[r2SCAN+rVV10] bare Co(0001), surface Co atom (bonded to H and 9 Co, and to Si of the adsorbate; 0.1 Å above the adsorbate-free surface's top heavy atom; one of 3 alike) beside reacted SiH4 (split into SiH3 (on Co) and H (on Co)), coverage 1.19 per nm² (remark: other products may be lower): Co–H bond length = 1.63 Å, smallest bonded Co–Co distance = 2.42 Å, largest bond length d(Co–Co) = 2.59 Å, Co(surface)-Si(adsorbate) bond distance = 2.25 Å